CrCsSe$_{3}$Zn in P2$_{1}$/m; HSE; calculated energy gap 1.64 eV
P$_{3}$Pd$_{7}$ in R$\bar{3}$; r²SCAN; volume-specific absorption cross-section σ$_{abs}$/V of a small sphere in H₂O (400–700 nm) 20 μm²/μm³; volume-specific absorption cross-section σ$_{abs}$/V of a small sphere in H₂O (700–1350 nm) 5.6 μm²/μm³
CoMn$_{3}$N$_{4}$ in I$\bar{4}$2m; r²SCAN (remark: metallic, and in good metals electrons carry most of the heat); K/μ 3.71; compressional wave velocity 6.40 km/s; sound velocity v$_{T}$ (shear mode) 2.85 km/s; Debye-averaged speed of sound 3.21 km/s; θ$_{D}$ 432 K; amorphous limit of the lattice thermal conductivity 1.4 W m⁻¹ K⁻¹
C$_{11}$H$_{12}$N$_{4}$ in P$\bar{1}$; r2SCAN+rVV10; mean atoms-in-molecules (AIM) charge on C 0.20 e; mean atoms-in-molecules (AIM) charge on H 0.09 e; mean atoms-in-molecules (AIM) charge on N -0.83 e
La$_{2}$MgSn$_{2}$ in P4/mbm; r²SCAN; 11 component of the elastic stiffness tensor in Voigt notation 82.1 GPa; 12 component of the elastic stiffness tensor in Voigt notation 34.8 GPa; 13 component of the elastic stiffness tensor in Voigt notation 43.3 GPa; 33 component of the elastic stiffness tensor in Voigt notation 101 GPa; 44 component of the elastic stiffness tensor in Voigt notation 54.8 GPa; 66 component of the elastic stiffness tensor in Voigt notation 43.5 GPa
RaZnAm2S5 in I4/mcm; r²SCAN; volume magnetization μ$_{0M}$ 0.66 T; spin polarization of the density of states at the Fermi level 100 %
La$_{2}$Mg$_{9}$Y in R$\bar{3}$m; r²SCAN; E$_{f}$ -0.07 eV/atom
MnNi$_{5}$Sc$_{6}$ in Pmma; r²SCAN; net spin moment 0.00 Bohr magnetons per atom
NaGdRhH6 in F-43m; r²SCAN; EFG tensor eigenvalue V$_{zz}$ for Na 0.00 ×10²¹ V/m²; EFG tensor eigenvalue V$_{zz}$ for H 0.63 ×10²¹ V/m²; hydrogen electric field gradient (EFG) asymmetry parameter 0.41; H quadrupolar coupling magnitude 0.044 MHz; highest H NQR frequency 0.037 MHz
ClO$_{4}$Sb$_{2}$Tb in P4/mmm; r2SCAN shifted to the HSE06 gap (remark: 4f levels left out); calculated blueshift of the absorption onset from the bandgap 0.81 eV; direct absorption onset at α = 10 μm⁻¹ 3.95 eV; absorption coefficient at 589 nm from direct transitions 0.00 per μm; photovoltaic efficiency limit of a 0.5 μm film from direct optical transitions 7.3 %
Cu$_{2}$GeS$_{2}$Te in Imm2; r²SCAN; effective mass of holes in the a direction 0.19 mₑ; c-axis hole effective mass 0.58 mₑ; hole mass along the b-axis 5.0 mₑ
6H-Ba$_{3}$InO$_{9}$Ru$_{2}$; r²SCAN; B$_{0}$ 134 GPa
Ba2SmOsO6 in Fm-3m; r²SCAN; mean atoms-in-molecules (AIM) charge on Ba 1.59 e; mean atoms-in-molecules (AIM) charge on Sm 2.13 e; mean atoms-in-molecules (AIM) charge on Os 2.36 e; mean atoms-in-molecules (AIM) charge on O -1.28 e
AgGa$_{2}$Pd$_{7}$ in I4/mmm; r²SCAN; partial DOS of Pd 4d states at E$_{F}$ per eV and Pd atom 0.35; partial DOS of Ag 4d states at E$_{F}$ per eV and Ag atom 0.12; partial DOS of Ga 4s states at E$_{F}$ per eV and Ga atom 0.081; partial DOS of Ga 4p states at E$_{F}$ per eV and Ga atom 0.28
HgPuRbSe$_{3}$ in Cmcm; r2SCAN+rVV10 shifted to the HSE06 gap; long-wavelength limit of the optical refractive index n$_{∞}$ 2.46; ion-clamped dielectric constant 6.04; real refractive index (589 nm) 2.85; long-wavelength birefringence 0.230; optical birefringence at 589 nm 0.538; direct absorption onset at α = 1 μm⁻¹ 1.87 eV
Ca$_{2}$PbS$_{4}$Sn in P2/m; r²SCAN; hole effective mass perpendicular to the ab plane 0.31 mₑ; effective mass of holes in the a direction 0.43 mₑ; hole mass along the b-axis 0.43 mₑ